First-principles data

crystal, system, theory, remark, result
Si-O bond breaking by NH2O⁻ in the water-solvated Si(OSiH3)2(CH3)-OSiH3 cluster model of a low-permittivity organosilicate, "3 further explicit waters, etchant at 1 mol/L, associative path", LC-ωPBE-D3(BJ)/SMD//B3LYP-D4, this method missed its lab check, "Gibbs energy change ΔG for forming the prereaction complex from the separated reactants at 25 °C 38.2 kJ/mol; Gibbs free energy change at 25 °C from the separated reactants to transition state 1 (Si-O bond-forming step) 44.7 kJ/mol; Gibbs free energy of the intermediate (adduct) relative to the separated reactants at 25 °C 11.1 kJ/mol; Gibbs energy at 25 °C of the second transition state, where the silicon–oxygen bond breaks, referenced to infinitely separated reactants 51.8 kJ/mol; relative Gibbs energy of the post-reaction complex (25 °C, separated reactants as zero) 15.9 kJ/mol"
electron-induced loss of a singly charged fluorine cation from gas-phase SnF2(NH2)2 leaving neutral SnF(NH2)2 and 2 free electrons, -, B2GP-PLYP-D3(BJ)//ωB97X-D3(BJ), not checked against measurements, reaction threshold energy from thermochemistry at 0 K 22.20 eV
"dried amorphous SiO2, with strained, exposed Si and 1.4 free OH per nm²", "intact adsorbed HfCl4, coverage 0.69 per nm²", r2SCAN on r2SCAN+rVV10 geometries, "one small patch, and a learned potential made the glass; the surface is metastable, as it has a lower form; at best metastable, as a reacted form is lower", adsorbate-induced vacuum level shift relative to the adsorbate-free surface 0.20 eV
bond scission of adsorbed MoOCl that gives MoCl* and O* on molybdenum (111), -, rev-vdW-DF2, this method missed its lab check, activation barrier relative to the adsorbed reactant 0.78 eV